Simulation summary

r²SCAN on r²SCAN+rVV10 geometries run on clean (110) surface of molybdenum, surface Mo atom (bonded to 10 Mo, and to Ge of the adsorbate; level with the adsorbate-free surface's top heavy atom) beside reacted GeCl4 (split into Ge (on Mo) and 4 × Cl (on Mo)), coverage 0.89 per nm² (remark: other products may be lower) finished: ground-state partial charge on Mo from Bader analysis = 0.03 e, final-state partial charge on Mo from Bader analysis, including the charge of the core hole = -0.44 e